DFT results

1. rock-salt SnAs (space group Fm-3m): DFT (LDA) bulk elastic modulus 74 GPa
2. PtMoTe4 (space group P2/m), at 1 GPa: rev-vdW-DF2 DOS near EF (about ±0.2 eV) 0.687 states/eV per atom